DFT (r2SCAN) predicts that YHfFe2CGe2 [Cm] (at 2.5 GPa) has a longest distance from Y to its first shell of neighbours of 2.562 Å and a change in volume of -1.563 %.
DFT (r2SCAN) predicts that PtY$_2$ [#62] (under biaxial strain of +2% in the (100) plane) has a longest distance from Y to its first shell of neighbours of 3.056 Å and a strain normal to the (100) plane of -1.985 %.
DFT-PBEsol predicts that Y2Ir2Co [Immm] (at 10 GPa) has a longest distance from Y to its first shell of neighbours of 3.450 Å and a change in volume of -5.941 %.
DFT (r2SCAN) gives Sc$_2$Y$_5$LaO$_{12}$ [#1] (P = 6 GPa) a longest distance from Y to its first shell of neighbours of 2.336 Å and a change in volume of -3.648 %.